DFT results

With HSE06+D3(BJ), we obtain for monoclinic Nb2Sn3S10 [C2/m, No. 12] (+3% shear strain between [010] and [100]) an average electron effective mass of 1.15 mₑ.
With optPBE-vdW, we obtain for trigonal BaHfNb2O8 [P-3m1, No. 164] a formation energy from the elements of -3.2 eV atom⁻¹.
Calculations on Mg4HgS2Te3 [Cm] with SCAN0 yield a calculated band gap Eg of 2.9 eV.
Calculations on orthorhombic LaPtSnSi [Cmcm, No. 63] with PET-OMat-S (machine-learned potential) (remark: without LO-TO splitting) yield a top zone-centre optical mode of 320 cm-1.
Calculations on cubic V6NiGe [Pm-3, No. 200] with LDA (remark: doubtful: it includes the strain energy of another functional's geometry) yield a formation energy from the elements of -0.2 eV atom⁻¹.
With PBEsol+DMFT, we obtain for tetragonal LiNbCoAl [P42/mmc, No. 131] a largest local d moment surviving at long times in the paramagnet of 0.383 Bohr magnetons, a largest unscreened (instantaneous) d-shell local moment of 1.768 Bohr magnetons and a quasi-particle mass in units of the bare band mass of 1.541.
Calculations on W2Co2NiRh [C2] (+1.6% biaxial strain in the (001) plane) with PET-OMAD-S (machine-learned potential) yield a strain energy per atom of 9.880 meV atom⁻¹ and an avg. in-plane stress (+ = tension) of 7.668 GPa.
With r2SCAN, we obtain for Li2CdTe2 [P21/m] (at 1 GPa) an average electron effective mass of 0.33 mₑ.
Calculations on orthorhombic RuIrO4 [Cmmm, No. 65] (+3% uniaxial strain along [010], other dimensions held) with r2SCAN yield an average nearest-neighbour interatomic distance of 1.979 Å, a distance from ruthenium to the closest atom in its first coordination shell of 1.988 Å and a longest center-to-vertex distance in the Ru coordination polyhedron of 1.995 Å.
With PBEsol, we obtain for zinc-blende gallium nitride [F-43m, No. 216] (-0.8% uniaxial strain along [110]) a strain energy per atom of 0.787 meV atom⁻¹ and a σ (uniaxial, tension positive) of -2.284 GPa.
Calculations on triclinic MnPd4 [P-1, No. 2] with r2SCAN yield a net magnetic moment μ of 0.0 μB per atom.
Calculations on rhombohedral CaZnSeTe [R3m, No. 160] with WC yield a cell volume per atom of 31 Å³/atom.
Calculations on orthorhombic CdZnSnO4 [Pmma, No. 51] (-3% uniaxial strain along [001], other dimensions held) with PBEsol (remark: doubtful: two programs disagree under PBEsol) yield a strain energy per atom of 7.849 meV atom⁻¹.
Calculations on SnTe2 [P63mc] (-3% biaxial strain in the (0001) plane, other dimensions held) with rev-vdW-DF2 yield a strain energy per atom of 17.94 meV atom⁻¹ and an avg. in-plane stress (+ = tension) of -3.238 GPa.
With HSE06@PBE, we obtain for monoclinic indium disilicate (In2Si2O7) [C2/m, No. 12] (-1% uniaxial strain along [001]) a calculated band gap Eg of 4.7 eV.
Calculations on orthorhombic In5PSb4 [Cmmm, No. 65] with r2SCAN yield a longest center-to-vertex distance in the Sb coordination polyhedron of 3.737 Å.